Computed values

At the DFT-HSE06 level, VNi (I41/amd) (remark: doubtful: it includes the strain energy of another functional's geometry) shows an energy per atom referenced to the CsCl-type structure of 76.67 meV/atom.

At the SevenNet-0 (machine-learned potential) level, MnCo (P4/mmm) (remark: not the ground state) shows an energy per atom referenced to the CsCl-type structure of -23.87 meV/atom.

According to RPA@r²SCAN, NiAl (P213) has an energy per atom referenced to the CsCl-type structure of 23.63 meV/atom.

According to WC, B2 VRu (P4/mmm symmetry prior to optimization) (remark: doubtful: it includes the strain energy of another functional's geometry) has an energy per atom referenced to the CsCl-type structure of -0.030 meV/atom.

According to RPA@r²SCAN, TaCu (R-3m) (remark: doubtful: it includes the strain energy of another functional's geometry) has an energy per atom referenced to the CsCl-type structure of 95.76 meV/atom.